Calculated properties

Compound & System & Theory & Remark & Result \\
\hline
amorphous Al2O3 & reaction Al-O + H2 → Al-H + H-O of one molecule with one Al-O bond, at one 1.83 Å bond picked for a low transition state and for a low product, with the attacked Al bonded to 5 O, and the leaving O to 3 Al at angles of 118° and 148° to the bond & PBE0-D3(BJ) on r2SCAN+rVV10 geometries & barely checked against measurements; a learned potential made the glass; other bonds change too; probably about 0.2 eV too low, to judge by coupled cluster on molecules; the search is unsure in glasses with a metal; includes a lasting rearrangement of the glass & energy of the transition state with respect to the separated reactants (free molecule and glass) 0.46 eV \\
clean Cu(111) surface & reaction [C4H10N]* + Ru(EtCp)2 → EtCp* + [C4H10N]Ru(EtCp) (Ru(EtCp)2 = bis(ethylcyclopentadienyl)ruthenium) at a full inhibitor layer of butylamine (bound by BuNH2 → C4H10N* + ½ H2; 6.1 per nm²), lateral cell area: 1.48 nm² & optB88-vdW//r2SCAN+rVV10 & not checked against measurements; a surface atom is drawn up, over an unknown barrier; an inhibitor lifts off the surface, over an unknown barrier; from a constrained structure, not a true saddle & E$_{TS}$ relative to the separated reactants 4.98 eV; barrier height measured from the adsorbed state 5.53 eV \\
densified SiO$_2$ glass & reaction Si-O + HF → Si-F + H-O of one molecule with one Si-O bond, one site chosen for a low-lying TS, d(Si–O) = 1.65 Å, ∠Si–O–Si = 124°, 4 O on the attacked Si, 2 Si on the leaving O & rev-vdW-DF2 on r2SCAN+rVV10 geometries & barely checked against measurements; the glass is a bond-switching model; probably about 0.2 eV too low, to judge by coupled cluster on molecules & energy of the transition state with respect to the separated reactants (free molecule and glass) 0.42 eV; activation barrier ΔE‡ referenced to the molecule's most stable precursor state at the bond 0.39 eV \\
clean Mo(110) surface & reaction MoCl5 → MoCl4* + Cl* at a full inhibitor layer of ethanethiol (bound by EtSH → C2H5S* + ½ H2; 5.9 per nm²), less one molecule per cell,, lateral cell area: 1.54 nm² & r2SCAN+rVV10 & not checked against measurements; an unconfirmed saddle; the inhibitors move aside, over an unknown barrier & E$_{TS}$ relative to the separated reactants -3.83 eV; barrier height measured from the adsorbed state 0.12 eV \\
clean W(110) surface & reaction HfCl4 → HfCl3* + Cl* at a full inhibitor layer of butyltrihydroxysilane (bound by Si(nBu)(OH)3 → SiC4H11O3* + ½ H2; 5.4 per nm²), lateral cell area: 1.48 nm² & rev-vdW-DF2//r2SCAN+rVV10 & not checked against measurements; the inhibitors move aside, over an unknown barrier; the top may be a constrained point on the way into the layer & E$_{TS}$ relative to the separated reactants 3.20 eV; ΔE‡ shift of the TS level by the inhibitor (inhibited − uninhibited, best site on each) 5.82 eV \\
amorphous Ta$_2$O$_5$ with 4.7×10¹⁴ OH/cm² & reaction O-H* + MoCl5 → O-MoCl4* + HCl at a full inhibitor layer of acetic acid (bound by AcOH + OH* → C2H3O2* + H2O; 3.9 per nm²), less one molecule per cell,, lateral cell area: 1.27 nm² & rev-vdW-DF2//r2SCAN+rVV10 & not checked against measurements; one patch of a glass that a learned potential made; the slab has a lower form & E$_{TS}$ relative to the separated reactants -0.36 eV; barrier height measured from the adsorbed state 1.04 eV; ΔE‡ shift of the TS level by the inhibitor (inhibited − uninhibited, best site on each) 1.58 eV; ΔE, separated reactants → adsorbed products -1.27 eV; reaction energy including product desorption, relative to the separated reactants -0.99 eV \\
amorphous HfO2 with 6.7 OH per nm² & reaction O-H* + Hf(NMe2)4 → O-Hf(NMe2)3* + HNMe2 (Hf(NMe2)4 = tetrakis(dimethylamido)hafnium) at a full inhibitor layer of (dimethylamino)trimethylsilane (bound by SiMe3(NMe2) + H* → SiC3H9* + C2H7N; 2.5 per nm²), 1.19 nm² cell & rev-vdW-DF2//r2SCAN+rVV10 & not checked against measurements; one patch of a glass that a learned potential made; the top may be a constrained point on the way into the layer & E$_{TS}$ relative to the separated reactants 0.91 eV; barrier height measured from the adsorbed state 1.67 eV; ΔE‡ shift of the TS level by the inhibitor (inhibited − uninhibited, best site on each) 2.58 eV \\
bare Ru(0001) & reaction [C2H3O2]* + Ru(PhEt)(Et-chd) → [C2H3O2]Ru(PhEt)* + Et-chd (Ru(PhEt)(Et-chd) = (1-ethyl-1,4-cyclohexadiene)(ethylbenzene)ruthenium) at a full inhibitor layer of acetic acid (bound by AcOH → C2H3O2* + ½ H2; 7.6 per nm²), 1.57 nm² cell & optB88-vdW//r2SCAN+rVV10 & not checked against measurements; a higher saddle may lie on the way; from a constrained structure, not a true saddle & E$_{TS}$ relative to the separated reactants 2.61 eV; barrier height measured from the adsorbed state 3.29 eV \\
a-Si$_3$N$_4$ with an areal density of 4.3 per nm² for NH$_2$ and 4.3 per nm² for NH & reaction [C5H7O2]* + Mo(NMe2)4 → NMe2* + [C5H7O2]Mo(NMe2)3 (Mo(NMe2)4 = tetrakis(dimethylamido)molybdenum) at a full inhibitor layer of acetylacetone (enol) (bound by Hacac + NH2* → C5H7O2* + NH3; 3.4 per nm²), less one molecule per cell,, lateral cell area: 1.16 nm² & rev-vdW-DF2//r2SCAN+rVV10 & not checked against measurements; from a constrained structure, not a true saddle; its edge-sharing tetrahedra may be unusually reactive; one patch of a glass that a learned potential made; the slab has a lower form & E$_{TS}$ relative to the separated reactants 3.14 eV; barrier height measured from the adsorbed state 4.12 eV \\
clean TiN (100) facet & reaction TiCl4 → TiCl4* (between the inhibitors) at a full inhibitor layer of acetylacetone (enol) (bound by Hacac → C5H7O2* + ½ H2; 3.4 per nm²), less one molecule per cell,, lateral cell area: 1.78 nm² & rev-vdW-DF2//r2SCAN+rVV10 & not checked against measurements; the top may be a constrained point on the way into the layer & E$_{TS}$ relative to the separated reactants -0.49 eV \\
amorphous TiO$_2$ with 4.1×10¹⁴ OH/cm² & reaction O-[C6H11]* + Hf(NMe2)4 → O-Hf(NMe2)3* + [C6H11]NMe2 (Hf(NMe2)4 = tetrakis(dimethylamido)hafnium) at a full inhibitor layer of 3-hexyne (bound by hexyne + H* → C6H11*; 2.7 per nm²), lateral cell area: 1.46 nm² & HSE06-D3(BJ)//r2SCAN+rVV10 & not checked against measurements; one patch of a glass that a learned potential made & E$_{TS}$ relative to the separated reactants 0.29 eV; barrier height measured from the adsorbed state 0.97 eV; ΔE, separated reactants → adsorbed products -1.66 eV; reaction energy including product desorption, relative to the separated reactants -1.28 eV \\
Cu$_2$O(100) with bridging OH at an areal density of 5.6/nm², standing in for copper's native oxide & reaction MoCl5 → MoCl4* + Cl*, lateral cell area: 1.43 nm² & rev-vdW-DF2//r2SCAN+rVV10 & r2SCAN+rVV10 missed its lab check on barriers; a lower path may exist; a spin crossing wasn't calculated & E$_{TS}$ relative to the separated reactants -1.41 eV \\